| Formula | System | Theory | Remark | Transition level below conduction band (+1/0) [eV] | Transition level above valence band (+1/0) [eV] |
|---|---|---|---|---|---|
| N_O defect in amorphous InGaZnO4 with a low mass density of 5.53 g cm⁻³ | original O-site coordination: 1 Zn + 2 In at 1.96, 2.05 and 2.07 Å, respectively | HSE06 | a learned potential made the glass; not checked against measurements, and a related check on crystals missed; a single hole may be bound too weakly; one site in one model; includes a lasting rearrangement of the glass | 1.55 | 0.82 |